Simulation summary

Crystal; Case; Functional; Remark; Largest change in Mo-O bond length on adsorption [Å]
MoOCl4/RuAl(110) adsorption system with a bare substrate; coverage 1.00 per nm², intact; r2SCAN+rVV10; at best metastable, as a reacted form is lower in r2SCAN+rVV10; 0.245